DFT results

formula & space group & method & remark & ΔE$_{mix}$ vs. P4/nmm BaLaN and P4/nmm BaNdN [meV/atom] \\
\hline
tetragonal Ba4 La1 N4 Nd3 & I4mm & HSE & doubtful: it includes the strain energy of another functional's geometry & -154.8 \\